At the EAM (force field) level, PtPdNi2 (space group P4mm, tetragonal) shows a volume of 13 Å³ per atom.
According to DFT (PBEsol), Ir5Ni2Pt (space group Pm, monoclinic) (at 6 GPa) has a lattice constant a of 4.580 Å, a lattice constant b of 4.326 Å, a lattice constant c of 5.322 Å, a density of 20.05 g/cm³, a mean distance to the nearest neighbour of 2.601 Å and a mean distance from the Ir site to its 12 nearest neighbours of 2.654 Å.
At the DFT (PBEsol) level, SnSi2GeO8 (space group P-4m2, tetragonal) shows a lattice constant a of 5.587 Å, a lattice constant c of 8.009 Å, a density of 2.495 g/cm³ and a mean distance to the nearest neighbour of 1.653 Å.
According to DFT (PBEsol), Hf5AlSiC3 (space group R3m, rhombohedral) (+1% biaxial strain in the (0001) plane) has a density of states within about 0.2 eV of the Fermi level of 0.308 states/eV per atom, an energy relative to the unstrained cell of 3.005 meV/atom and a mean in-plane stress, positive in tension of 3.517 GPa.